Simulation summary

Q: What does r²SCAN give for V_Ru-V_Si divacancy in RuSi (ruthenium monosilicide) in Pm-3m (remark: not checked against measurements)?
A: The complex binding energy (Si vacancy and Ru vacancy, > 0 is attractive) is -0.31 eV.

Task: estimate the HSE result for Cr on Mo's site beside O on S's site in free-standing monolayer 2H-MoS2 (remark: not checked against measurements).
Answer: complex binding energy (neutral pair from neutral constituents, > 0 is attractive) -0.01 eV

Q: What does RPBE give for V_Al-V_Ca divacancy in Al2Ca in Fd-3m (remark: not checked against measurements)?
A: The complex binding energy (Al vacancy and Ca vacancy, > 0 is attractive) is 0.21 eV.

Task: estimate the GGA-PBEsol result for Si on Ca's site paired with one Ca vacancy in CaSi in Cmcm (remark: not checked against measurements).
Answer: complex binding energy (Ca vacancy and Si on Ca's site, > 0 is attractive) 0.14 eV

Task: estimate the rev-vdW-DF2 result for Ta_W+V_Se defect complex in free-standing 2H-WSe2 single layer (remark: a carrier spreads over the cell; not checked against measurements).
Answer: complex binding energy (neutral pair from neutral constituents, > 0 is attractive) 0.05 eV